Computed values

Compound & Symmetry & System & Method & Electronic DOS in a window of about ±0.2 eV centered on the Fermi energy [states/eV per atom] \\
\hline
SrCa$_{2}$Zn$_{2}$(100) surface & I4/mmm & 9.8 Å thick layer & DFT (PBEsol) & 0.891 \\